First-principles data

ternary skutterudite Ge$_{3}$Ir$_{2}$S$_{3}$ / r2SCAN+rVV10 / calculated density 8.09 g/cm³ / energy relative to the most stable decomposition products -100 meV atom⁻¹ / cohesive energy per atom 5.17 eV/atom [measured: IrGe1.5S1.5 (alloy, skutterudite-type): density 8.12 g/cm³ (298 K, X-ray diffraction)]
MgGa2GeN4 [I-42m] / r2SCAN+rVV10 / calculated density 5.30 g/cm³ / energy relative to the most stable decomposition products 24 meV atom⁻¹ / cohesive energy per atom 4.62 eV/atom
CoOSc$_{3}$ [Cmcm, no. 63], spin-unpolarized / r2SCAN meta-GGA / calculated density 4.54 g/cm³ / cohesive energy per atom 5.31 eV/atom / N(E$_{F}$) 0.909 per eV per atom
GeTi [Pnma, no. 62] / r2SCAN meta-GGA / calculated density 6.27 g/cm³ / energy relative to the most stable decomposition products 36 meV atom⁻¹ / cohesive energy per atom 4.90 eV/atom / N(E$_{F}$) 0.22 per eV per atom [measured: GeTi (orthorhombic, Pmm2): density 5.86 g/cm³]
Ga$_{6}$Mn [P2$_{1}$/m, no. 11] / r2SCAN meta-GGA / calculated density 6.41 g/cm³ / energy relative to the most stable decomposition products 104 meV atom⁻¹ / cohesive energy per atom 2.89 eV/atom / N(E$_{F}$) 0.38 per eV per atom
Mo$_{2}$O$_{13}$V$_{4}$ [C2/m, no. 12] / r2SCAN+U / calculated density 4.31 g/cm³ / N(E$_{F}$) 0.23 per eV per atom
HoNiGe [Pnma] / r2SCAN meta-GGA / calculated density 9.49 g/cm³ / energy relative to the most stable decomposition products -42 meV atom⁻¹ / N(E$_{F}$) 0.53 per eV per atom
Ga$_{2}$MgS$_{2}$Te$_{2}$ [R-3m, no. 166] / r2SCAN+rVV10 / calculated density 4.42 g/cm³ / energy relative to the most stable decomposition products -5 meV atom⁻¹ / cohesive energy per atom 3.59 eV/atom